First-principles data

Cd2 Cu2 N1 in P4/mmm, at 1.5 gigapascals
functional: r2SCAN meta-GGA
cell length a: 3.862 Å
length of lattice vector c: 5.143 Å
crystallographic density Dx: 7.920 g/cc
mean nearest-neighbour distance: 2.219 Å
minimum first-shell distance around Cu: 1.931 Å
d_max from Cu to its first coordination shell: 1.931 Å